Simulation summary

theta-Al₂O₃, Mg-on-Al substitution (MgAl), charge 0, spin 1/2, on the Al site with 6 O at a mean 1.93 Å, about C1 symmetry, nucleus: Al with 6 O at 1.87 to 1.96 Å, 1.96 Å from the atom with the most spin; HSE06 (remark: HSE06, which gave the structure, may spread the hole too far); aluminum-27 nuclear quadrupole coupling eQV_zz/h 4.62 MHz; EFG asymmetry (V_xx − V_yy)/V_zz 0.31; N↑ − N↓ in the atom's Voronoi cell -0.006 electrons; l = 0 projected spin population in the atom's PAW sphere -0.002 electrons; N_p↑ − N_p↓ in the atom's PAW sphere -0.004 electrons; d-projected spin magnetization within the atom's PAW sphere -0.002 electrons
wurtzite AlN (P63mc), C on N's site next to Ge on Al's site, charge -1, spin 1/2, about Cs symmetry, nucleus: Al with 4 N at 1.87 to 1.91 Å, 2.95 Å from the atom with the most spin, mean of 2 alike; r2SCAN on HSE06 geometries (remark: this charge is never the stable one); aluminum-27 nuclear quadrupole coupling eQV_zz/h -3.50 MHz; N↑ − N↓ in the atom's Voronoi cell 0.028 electrons